Calculated properties

According to HSE12s, NaMgAsO<sub>4</sub> [I-4] has a computed energy gap of 6.15 eV.